1. CsLa2F7 in C2/c: PBE magnetic moment 0.00 μB/atom